DFT results

YAg2Cd [Fm-3m], on the lattice of MgAg2Cd; DFT (PBEsol); average nearest-neighbor distance ⟨d_NN⟩: 2.852 angstrom; average distance from the Y site to its 8 nearest neighbors: 2.852 angstrom
TaMoCO [#156]; AM05; N(E) within ~0.2 eV of E_F: 0.511 states/eV per atom; average band velocity magnitude at E_F: 3.858 10⁵ m/s
Ti3NbC4 [#221]; PET-OMAD-S (machine-learned potential); bulk modulus K: 250 GPa
YC2 [P6/mmm]; DFT-LDA; N(E) within ~0.2 eV of E_F: 0.376 states/eV per atom
MoVC2 [#166]; DFT (PBEsol); formation enthalpy: -0.24 eV/atom
magnesite (MgCO3) [R-3c]; DFT (PBE); computed E_g (direct): 5.664 eV
Zr4C3N [#221]; PET-OMAD-S (machine-learned potential); bulk modulus K: 221 GPa
Ag2AlGaTe4 [I-4]; PET-OMAD-S (machine-learned potential); bulk modulus K: 47 GPa